DFT results

- a-InGaZnO (In:Ga:Zn = 1:3:2), Zn atom (bonded to 5 O; 3.94 Å from the defect) at interstitial H (charge +1; as a hydroxyl; nearest metals Ga at 2.5 Å, Ga at 2.6 Å, In at 2.9 Å, In at 3.3 Å and Zn at 3.5 Å): HSE06 on r2SCAN geometries (remark: such values missed their lab check; a learned potential made the glass) ⁶⁷Zn C_Q 15.7 MHz
- amorphous gallium-zinc oxide (2:1 Ga:Zn), Zn atom (bonded to 4 O at 1.90 to 2.08 Å), defect-free, melt-quenched sample 1: HSE06 on r2SCAN geometries (remark: such values missed their lab check; a learned potential made the glass) ⁶⁷Zn C_Q -16.4 MHz